First-principles data

Q: What does SevenNet-l3i5 (machine-learned potential) give for NbRuMo in P3m1?
A: The second-order elastic constant C44 is 27.38 GPa, the isotropic Poisson ratio (VRH) is 0.398, the longitudinal sound speed in the polycrystalline material is 5.031 km/s, the aggregate shear-wave velocity VS is 2.075 km/s and the θD^el is 277.5 K.